Task: estimate the HSE06 result for O_i near the SiO$_{2}$/4H-SiC(11$\bar{2}$0) interface (host a-SiO$_{2}$, depth from interface 1: 0.6 Å, bonded neighbors: 2 Si at q = +2, 2 Si at q = -2) (remark: one site in one model; a metastable level; its rebonding leaves an atom further out short of a bond; not converged with the cell's size; its depth differs with its charge; this method missed its lab check).
Answer: vertical -1 → -2 trap level referenced to the VBM of 4H-SiC 2.62 eV, reorganisation energy released in charge state -2 after vertical charge transition from -1 0.56 eV and mass-weighted distortion ΔQ (-1/-2) 1.7 amu^½ Å

Q: What does HSE06 give for C_i near the Al$_{2}$O$_{3}$/4H-SiC(0001) interface (2.8 Å into the amorphous Al2O3 from interface 1, the Si face, (0001), of 4H-SiC against Al2O3, bonded to 1 Al + 2 O at charge +2, bonded to 2 Al + 1 H + 1 O at charge -2) (remark: one site in one model; a metastable level; its depth differs with its charge; this method missed its lab check; includes rebonding)?
A: The vertical +2 → +1 trap level referenced to the VBM of 4H-SiC is 2.76 eV, the reorganisation energy released in charge state +1 after vertical charge transition from +2 is 1.65 eV and the mass-weighted distortion ΔQ (+2/+1) is 3.9 amu^½ Å.